First-principles data

Within r2SCAN with HSE06 band edges, a nitrogen substitutional on oxygen (NO) in rhombohedral LaAlO3 [R-3c, no. 167] (remark: further charges may be stable) is found to have a triple donor level (3+/2+) above E_v of 1.09 eV, a triple donor level (3+/2+) below E_c of 4.22 eV, a double donor level (2+/+) above E_v of 1.09 eV and a double donor level (2+/+) below E_c of 4.22 eV.

W on Ta's site in CaAlTaO5 [C2/c] was studied in r2SCAN with HSE06 band edges (remark: further charges may be stable), where its donor level (+/0) above E_v equals 4.05 eV, its donor ionization energy (+/0) equals 1.50 eV, its acceptor ionization energy (0/-) equals 4.65 eV, its acceptor level (0/-) below E_c equals 0.89 eV, its double acceptor level (-/2-) above E_v equals 5.30 eV and its double acceptor level (-/2-) below E_c equals 0.24 eV.

A vacancy on the germanium sublattice (VGe) in Ag2CdGeTe3Se [Cm, no. 8] was studied in hybrid DFT (HSE06), where its double donor level (2+/+) above E_v equals 0.34 eV and its double donor level (2+/+) below E_c equals 0.30 eV.

Within hybrid DFT (HSE06), C on N's site in wurtzite InN [P63mc] (remark: further charges may be stable) is found to have an acceptor ionization energy (0/-) of 0.54 eV and an acceptor level (0/-) below E_c of 0.13 eV.

A fluorine substitutional on sulfur (FS) in Cu6Zn3Sn3Se4S8 [Cm, no. 8] (site 4b at 0.21 0.24 0.93) was studied in DD-RSH-CAM, where its transition level (+/-) above E_v equals 0.87 eV and its transition level (+/-) below E_c equals 0.36 eV.

Ge on N's site in orthorhombic MgGeN2 [Pna21] (site 4a at 0.1 0.14 0.41) was studied in hybrid DFT (HSE06), where its acceptor ionization energy (0/-) equals 2.78 eV and its acceptor level (0/-) below E_c equals 1.36 eV.

The barium-carbon pair (BaHf–CO) in monoclinic HfO2 [P21/c, no. 14] was studied in DFT (r2SCAN) (remark: the host may rearrange around Ba_Hf–C_O(+4); Ba_Hf–C_O(+4) may not be converged), where its transition level (4+/2+) above E_v equals 1.55 eV.

Interstitial Pb in rock-salt PbTe [Fm-3m] was studied in DD-RSH-CAM (remark: further charges may be stable), where its transition level (2+/0) above E_v equals 0.85 eV and its transition level (2+/0) below E_c equals 0.08 eV.